| formula | space group | system | functional | calculated widest gap near the Fermi level [eV] | calculated gap between filled and empty levels [eV] |
|---|---|---|---|---|---|
| orthorhombic ordered Zr$_{0.5}$Ti$_{0.5}$GeO$_4$ | No. 35 | - | BEEF-vdW | 1.853 | 1.853 |
| monoclinic ordered Mg$_{0.25}$Cd$_{0.5}$Hg$_{0.25}$S | No. 6 | neutral Hg$_\text{i}$ defect, 32-atom cell | r2SCAN | 1.284 | 1.284 |